The C-Mg pair (CN–MgB) in h-BN (expt. lattice, Q = 0) was studied in r2SCAN meta-GGA (remark: such values missed their lab check, which had only other elements), where its ΔE_B(B 1s) w.r.t. perfect bulk (initial-state approx., 1 atom, 2.1 Å from defect center) equals -0.55 eV, its ΔE_B(B 1s) w.r.t. perfect bulk (initial-state approx., 1 atom, 2.2 Å from defect center) equals -0.66 eV, its initial-state B 1s core-level binding-energy shift relative to the perfect crystal (single atom 2.7 Å from the defect center, lower value of the 2 inequivalent sites at that distance) equals -0.83 eV, its initial-state chemical shift of the boron 1s binding energy, referenced to the perfect lattice, for the atom with the higher value of 2 distinct kinds lying 2.7 Å from the centre of the defect equals -0.75 eV, its initial-state B 1s core-level binding-energy shift relative to the perfect crystal (single atom 3.0 Å from the defect center, lower value of the 2 inequivalent sites at that distance) equals -0.55 eV and its initial-state chemical shift of the boron 1s binding energy, referenced to the perfect lattice, for the atom with the higher value of 2 distinct kinds lying 3.0 Å from the centre of the defect equals -0.39 eV.
An O atom (bonded to 4 Zn; 3.09 Å from the defect) at an O vacancy with one H 2.2 Å away (charge -1; as H on metal; the missing O was bonded to 4 Zn; the metals nearest to the vacant site are Zn at 1.6 Å, Zn at 1.6 Å, Zn at 1.9 Å, Zn at 2.3 Å and Zn at 3.4 Å) in non-crystalline In-Zn oxide of metal composition In:Zn = 1:5 was studied in HSE06 on r2SCAN geometries (remark: such values missed their lab check; a learned potential made the glass; it may ionize in a larger cell; metals trap two of the electrons, and in HSE06 such forms are almost never as stable as charge +1), where its oxygen-17 quadrupolar coupling C_Q equals 1.85 MHz.